According to GAM, a Se_{Sb} center in monoclinic BaMg2Sb2 (C2/c) (1 of 16 replaced) (remark: doubtful) has a net μ_spin per cell of 1 Bohr magnetons.
At the LDA+U level, a Co_{Si} center in trigonal Mg2SiO4 (P-3m1) (1 of 6 replaced) shows a net μ_spin per cell of 5 Bohr magnetons and a maximum site-projected spin moment of 3.131 Bohr magnetons.
According to TASK, a Hf_{Zr} center in tetragonal ZrMoO4 (I4_1/amd) (1 of 4 replaced) has a net μ_spin per cell of 8.013 Bohr magnetons and a maximum site-projected spin moment of 1.917 Bohr magnetons.
According to r²SCAN, an O_{F} center in rhombohedral CrNiF6 (R-3) (1 of 24 replaced) has a net μ_spin per cell of 1 Bohr magnetons and a maximum site-projected spin moment of 1.822 Bohr magnetons.
According to rMS-RPBEl, a neutral Va_{N} center (next to 1 Al and 3 Ga) in trigonal Ga5AlN4P2 (P3) (36 atoms/cell) (remark: doubtful) has a net μ_spin per cell of 0.406 Bohr magnetons and a maximum site-projected spin moment of 0.068 Bohr magnetons.
According to SCAN+rVV10, Ir substituting for Ta in Ta2O5 (Cmmm) (1 in 8) has a net μ_spin per cell of 2 Bohr magnetons.
According to PBEsol+U, a La_{Gd} center in monoclinic GdTaO4 (P2/c) (1 of 4 replaced) has a net μ_spin per cell of 21 Bohr magnetons and a maximum site-projected spin moment of 6.848 Bohr magnetons.
According to GGA-PBEsol, Cl substituting for Te (site 3 of 4) in BeZn3Te4 (P3m1) (1 in 16) (remark: doubtful: the moment doesn't fit the electron count, so bands are partly filled on this k-mesh) has a net μ_spin per cell of 0.557 Bohr magnetons and a maximum site-projected spin moment of 0.046 Bohr magnetons.
At the HSE level, a neutral Va_{Li} center (6-fold site) in monoclinic Li2CuRhO4 (P2/m) (32 atoms/cell) shows a net μ_spin per cell of 4.999 Bohr magnetons and a maximum site-projected spin moment of 0.681 Bohr magnetons.
At the GGA-PBEsol level, a Pt_{Al} center in B2 FeAl (1 of 16 replaced) (remark: doubtful) shows a net μ_spin per cell of 9.342 Bohr magnetons.
At the optB86b-vdW+U level, a Cl_{Br} center (5-fold site) in orthorhombic Na2FeBr4 (Cmmm) (x_Cl = 25%) shows a net μ_spin per cell of 4 Bohr magnetons and a maximum site-projected spin moment of 3.751 Bohr magnetons.
At the GGA-PBEsol level, a N_{O} center in tetragonal Cs4RbCuO2Se (P4/mmm) (1 of 8 replaced) shows a net μ_spin per cell of 1 Bohr magnetons and a maximum site-projected spin moment of 0.396 Bohr magnetons.
According to HISS, an In_{Sn} center in tetragonal K2TiSnO6 (P4mm) (1 of 4 replaced) has a net μ_spin per cell of 9 Bohr magnetons and a maximum site-projected spin moment of 0.717 Bohr magnetons.
According to HSE, a Ge_{Ga} center (site 6 of 7) in rhombohedral Ga7AlP2As6 (R3m) (1 of 21 replaced) (remark: doubtful) has a net μ_spin per cell of 0.000 Bohr magnetons and a maximum site-projected spin moment of 0.000 Bohr magnetons.
At the r²SCAN level, a Ta_{Ga} center in GaAs (1 of 16 replaced) shows a net μ_spin per cell of 2 Bohr magnetons and a maximum site-projected spin moment of 0.908 Bohr magnetons.
At the rVV10 level, a neutral Va_{Ge} center in orthorhombic La2GeS5 (Pbam) (32 atoms/cell) shows a net μ_spin per cell of 0.059 Bohr magnetons and a maximum site-projected spin moment of 0.011 Bohr magnetons.
At the LDA level, an As_{Mo} center in trigonal ZrMo2O8 (P-3m1) (x_As = 16.7%) shows a net μ_spin per cell of 1 Bohr magnetons and a maximum site-projected spin moment of 0.560 Bohr magnetons.
At the r²SCAN level, Fe substituting for Mn in H4MnPO5F (P-1) (1 in 4) shows a net μ_spin per cell of 19 Bohr magnetons and a maximum site-projected spin moment of 4.429 Bohr magnetons.
According to GGA-PBEsol, a neutral Va_{O} center (site 1 of 3) in monoclinic NiSiO3 (C2/c) (40 atoms/cell) has a net μ_spin per cell of 14 Bohr magnetons and a maximum site-projected spin moment of 1.607 Bohr magnetons.
According to r²SCAN, a neutral Va_{F} center (4-fold site) in hexagonal CaF2 (P-62m) (54 atoms/cell) has a net μ_spin per cell of 1 Bohr magnetons and a maximum site-projected spin moment of 0.058 Bohr magnetons.
According to r²SCAN+rVV10, a Cd_{Lu} center in cubic Lu2Sn2O7 (Fd-3m) (1 of 8 replaced) (remark: doubtful: the moment doesn't fit the electron count, so bands are partly filled on this k-mesh) has a net μ_spin per cell of 0.673 Bohr magnetons and a maximum site-projected spin moment of 0.057 Bohr magnetons.
At the r²SCAN level, a neutral Va_{Zn} center (site 2 of 5) in rhombohedral Cd2Zn5S6Te (R3m) (42 atoms/cell) (remark: doubtful: the moment doesn't fit the electron count, so bands are partly filled on this k-mesh) shows a net μ_spin per cell of 1 Bohr magnetons and a maximum site-projected spin moment of 0.251 Bohr magnetons.
According to r²SCAN+rVV10, N substituting for O (site 2 of 4) in VP2O7 (P1) (1 in 28) has a net μ_spin per cell of 3 Bohr magnetons and a maximum site-projected spin moment of 0.784 Bohr magnetons.
According to HSE, a neutral Va_{O} center (5-fold site) in orthorhombic Ni3O4 (Cmmm) (28 atoms/cell) has a net μ_spin per cell of 16 Bohr magnetons and a maximum site-projected spin moment of 1.756 Bohr magnetons.